When Hf₃SSeTe₄ (space group P3m1) ((0001) plane strained biaxially by +1.6%, remaining dimensions unchanged) is calculated with HSE06+D3(BJ), the calculated E_gap is 0.00 eV.